{"formula": "BaBe₃O₄", "sg": "#190", "xc": "r²SCAN", "heat of formation [eV per atom]": -2.9}
{"formula": "Cs₂LiAlF₆", "sg": "#123", "xc": "HSE", "calculated band gap [eV]": 8.9}
{"formula": "ordered FrI₀.₅Br₂.₅", "sg": "#166", "xc": "r2SCAN+rVV10", "net spin moment [μ_B/atom]": 0.0}
{"formula": "Sr2Fe2O5", "sg": "I4/mmm", "xc": "r2SCAN+U", "density ρ [g cm⁻³]": 5.04, "E_hull (compound itself excluded from the hull) [meV per atom]": 131}
{"formula": "Ta₆MnNi₂", "sg": "#140", "case": "no spin", "xc": "r²SCAN", "heat of formation [eV per atom]": -0.1}
{"formula": "Sc₂Co₂Sn", "sg": "#127", "xc": "r²SCAN", "remark": "the magnetic order is undecided", "largest atom-resolved magnetic moment [Bohr magnetons]": 1.45, "spontaneous magnetization [T]": 0.00, "absolute value of the spin polarization at E_F [%]": 0.0, "ferromagnetic stabilization energy relative to the lowest competing magnetic order [meV per magnetic atom]": -2}
{"formula": "SrSe₁₁O₂₃", "sg": "#1", "xc": "r2SCAN+rVV10", "density ρ [g cm⁻³]": 4.29, "E_hull (compound itself excluded from the hull) [meV per atom]": 30, "cohesive energy E_c [eV per atom]": 3.70}
{"formula": "CaFe₂ZrO₆", "sg": "#15", "xc": "r²SCAN", "heat of formation [eV per atom]": -2.6}
{"formula": "MnCrO₃", "sg": "#73", "xc": "r2SCAN+U", "largest atom-resolved magnetic moment [Bohr magnetons]": 3.47, "spontaneous magnetization [T]": 1.58, "ferromagnetic stabilization energy relative to the lowest competing magnetic order [meV per magnetic atom]": 2}
{"formula": "ScNiB₄", "sg": "#65", "xc": "PBEsol, quasi-harmonic to first order", "direction-averaged linear CTE at room temperature from PBEsol [10⁻⁶/K]": 7.4, "mean linear CTE (300–1000 K, PBEsol) [10⁻⁶/K]": 9.6, "mode-averaged Grüneisen parameter at room temperature calculated with the PBEsol functional": 1.51, "thermal pressure coefficient αK_T at room temperature (PBEsol) [MPa/K]": 4.77}
{"formula": "FeGa₃O₆", "sg": "#6", "xc": "r²SCAN", "largest atom-resolved magnetic moment [Bohr magnetons]": 3.83, "spontaneous magnetization [T]": 0.00, "ferromagnetic stabilization energy relative to the lowest competing magnetic order [meV per magnetic atom]": -162}
{"formula": "TiNb₄", "sg": "#87", "xc": "r²SCAN", "heat of formation [eV per atom]": 0.0}
{"formula": "MgB₂C₂", "sg": "#51", "xc": "r²SCAN", "bulk elastic modulus [GPa]": 171}
{"formula": "LiSnF₃", "sg": "#186", "xc": "DD-r2SCANH with spin-orbit coupling", "DD-r²SCANH E_g(min. direct) − E_g(fundamental) [eV]": 0.07}
{"formula": "Cs₂NiCoO₄", "sg": "#5", "xc": "r2SCAN+U", "density ρ [g cm⁻³]": 5.24, "E_hull (compound itself excluded from the hull) [meV per atom]": 86}
{"formula": "tulameenite (FePt₂Cu)", "xc": "r²SCAN", "largest atom-resolved magnetic moment [Bohr magnetons]": 3.50, "spontaneous magnetization [T]": 0.00, "absolute value of the spin polarization at E_F [%]": 0.0, "ferromagnetic stabilization energy relative to the lowest competing magnetic order [meV per magnetic atom]": -140}